{"compound": "ScPtAlSi", "space_group": "Cmc21", "method": "r2SCAN", "energy of formation [eV/atom]": -0.98}
{"compound": "ZnCrF5", "space_group": "C2/c", "method": "r2SCAN+U", "energy of formation [eV/atom]": -2.81}
{"compound": "C7H8O4", "space_group": "P21/c", "method": "r2SCAN+rVV10", "energy of formation [eV/atom]": -0.34}
{"compound": "NaLa2USe6", "space_group": "R3", "method": "r2SCAN+rVV10", "energy of formation [eV/atom]": -1.79}
{"compound": "NaGd(SeO4)2", "space_group": "P-1", "method": "r2SCAN", "energy of formation [eV/atom]": -1.65}
{"compound": "Ba2IrO6", "space_group": "Fm-3m", "method": "r2SCAN", "energy of formation [eV/atom]": -1.75}
{"compound": "Sc3Zr3NiTe2", "space_group": "P-62m", "method": "r2SCAN", "energy of formation [eV/atom]": -0.66}
{"compound": "La2MgAg4Sn3", "space_group": "P-4m2", "method": "r2SCAN", "energy of formation [eV/atom]": -0.47}
{"compound": "ScMoAl", "space_group": "Imma", "method": "r2SCAN", "energy of formation [eV/atom]": -0.32}
{"compound": "YNi3B2", "space_group": "P6/mmm", "method": "r2SCAN", "energy of formation [eV/atom]": -0.46}
{"compound": "CsBaAcCl6", "space_group": "P-31c", "method": "r2SCAN+rVV10", "energy of formation [eV/atom]": -2.72}
{"compound": "CsRbNaBi", "space_group": "P-3m1", "method": "r2SCAN+rVV10", "energy of formation [eV/atom]": -0.52}